Computed values

Q: What does r2SCAN-L give for Zr2N2Te (P6_3/mmc) (under 15 GPa pressure)?
A: The atomic volume is 15 A^3/atom.

Q: What does PBEsol give for the W-Ag compound W4Ag (I4/mmm)?
A: The atomic volume is 16 A^3/atom.

Task: estimate the PBEsol on HSE06 bands+SOC result for rock salt MgTe (+1.5% (001) biaxial strain).
Answer: electron mobility averaged over all directions at 300 K 190.0 cm²/(V s), mean μ_e in the strained plane at 300 K 213.3 cm²/(V s), μ_e,⊥(300 K) along the strain-plane normal 143.4 cm²/(V s), Tr(μ_h)/3 at T = 300 K 42.12 cm²/(V s), average hole mobility in the strained plane at 300 K 45.64 cm²/(V s) and hole drift mobility perpendicular to the plane of strain (T = 300 K) 35.07 cm²/(V s)

Q: What does PBEsol give for Au2CaSnSe2Te2 (C2)?
A: The bulk modulus B_0 is 20 GPa.

Q: What does PBEsol give for InGaAl2O6 (R3m)?
A: The computed lowest direct bandgap is 2.382 eV.

Task: estimate the r2SCAN result for the Ti-Ag-Au compound TiAgAu (I4mm).
Answer: lattice parameter a 3.415 angstrom, lattice parameter c 8.684 angstrom, mass per unit volume 11.57 g cm⁻³ and mean nearest-neighbor separation 2.802 angstrom

Task: estimate the PBEsol result for PbGeO4 (I41md).
Answer: formation energy from the elements -1.2 eV per atom

Q: What does OFR2 give for ordered Sc0.25In0.25Al0.5N (P2/m) (remark: doubtful)?
A: The average electron effective mass is 0.57 m_e.

Task: estimate the optB88-vdW result for In2BC2 (I4/mmm).
Answer: formation energy from the elements 0.7 eV per atom

Q: What does r2SCAN give for the Pt-Ni-Al compound PtNiAl2 (I-4m2)?
A: The electrical resistivity at 300 K is 11 μΩ-cm.

Q: What does HSE06 give for Fe6BSi2 (P-62m)?
A: The density of states within about 0.4 eV of the Fermi energy is 0.293 states/eV per atom, the spin polarisation near the Fermi level is -36.20 % and the highest spin moment of any atom is 2.735 μB.

Q: What does PBEsol give for SrCd3O4 (Pm-3m)?
A: The atomic volume is 14 A^3/atom.

Task: estimate the vdW-DF2 result for Sr2YFeO6 (Fm-3m) (remark: not the ground state).
Answer: highest spin moment of any atom 2.315 μB

Q: What does EAM (force field) give for the Ta-Mo-Ni compound Ta2MoNi (P4/mmm)?
A: The atomic volume is 15 A^3/atom.

Task: estimate the HSEsol+SOC result for KZrO3 (potassium zirconium oxide) (C2/m).
Answer: average electron effective mass 0.99 m_e

Task: estimate the PET-MAD-S 1.6 (machine-learned potential) result for the Ca-Sc-Zn compound CaScZn4 (Pmmm) (-1% (001) biaxial strain).
Answer: atomic volume 18 A^3/atom

Task: estimate the PET-OMat-S (machine-learned potential) result for the Sr-La-Ir compound SrLaIr4 (F-43m).
Answer: Hill-averaged shear modulus G_H 52.15 GPa, Hill Young's modulus E_H 140.4 GPa, C11 211.0 GPa, C12 122.1 GPa, C44 58.01 GPa and Poisson's ratio (Hill) 0.346

Task: estimate the PBEsol result for NaSnH (sodium tin hydride) (Ama2).
Answer: Debye temperature (elastic) 197.9 K

Task: estimate the HSE06 result for Sn2GeSi5 (P-42m).
Answer: lowest optical-branch frequency at the BZ center (negative for an imaginary mode) 78.54 1/cm

Task: estimate the LDA result for L12 ZrPt3.
Answer: density of states within about 0.2 eV of the Fermi energy 0.150 states/eV per atom and average Fermi velocity 4.068 10⁵ m/s

Task: estimate the DSH result for ordered In0.25Al0.75P (Amm2).
Answer: computed lowest direct bandgap 2.285 eV

Task: estimate the WC result for the Ti-Ta-Ru compound TiTaRu2 (Cmcm) (remark: doubtful: the average over energy may be far from the value at the Fermi level itself, and can even change the other way).
Answer: density of states within about 0.2 eV of the Fermi energy 1.042 states/eV per atom

Q: What does r2SCAN give for ordered In0.4Al0.6N (R3m)?
A: The low-frequency dielectric constant is 10.

Q: What does PBEsol give for Zr2TiHfN4 (P3m1)?
A: The density of states within about 0.2 eV of the Fermi energy is 0.284 states/eV per atom, the Hill-averaged shear modulus G_H is 155.7 GPa, the Hill Young's modulus E_H is 391.8 GPa, the C11 is 516.1 GPa, the C12 is 148.8 GPa and the C13 is 132.4 GPa.

Task: estimate the r2SCAN result for SrAuP (strontium gold phosphide) (Cmc2_1).
Answer: computed VBM–CBM gap 0.3 eV

Task: estimate the N12 result for stannite Cu2MnSnSe4 (+1% (001) biaxial strain).
Answer: atomic volume 23 A^3/atom

Task: estimate the r2SCAN result for CaTaNO2 (P4mm).
Answer: formation energy from the elements -2.6 eV per atom

Q: What does PET-OMAD-S (machine-learned potential) give for Cs2Ca2AsBi (P4mm) (remark: without LO-TO splitting)?
A: The highest optical phonon frequency at Γ is 197 1/cm.

Q: What does HSE06+D3(BJ) give for HfSnPtSe6 (R3) (-2.4% biaxial strain in the (0001) plane)?
A: The computed VBM–CBM gap is 1.3 eV.

Task: estimate the r2SCAN+D3(BJ)-ATM result for beta-TaNO (+2% (001) biaxial strain, out-of-plane dimension fixed).
Answer: orientationally averaged electronic relative permittivity ε_r,∞ 7.866 and zero-frequency electronic refractive index (directional average) 2.805

Task: estimate the HSE06+D3(BJ) result for Zr3Se4Te2 (P3m1).
Answer: density of states within about 0.2 eV of the Fermi energy 0.128 states/eV per atom

Task: estimate the PET-MAD-S 1.6 (machine-learned potential) result for Sr4Ir4CdInSi2 (I4mm).
Answer: Hill-averaged shear modulus G_H 37.16 GPa, Hill Young's modulus E_H 89.46 GPa, maximum phonon frequency at Γ (simulation cell) 375.8 1/cm, enthalpy of mixing ΔH_mix from the P4mm end members Sr2Ir2InSi and Sr2Ir2CdSi -0.833 meV/atom, Poisson's ratio (Hill) 0.204 and longitudinal wave velocity of the polycrystalline aggregate 3.564 km/s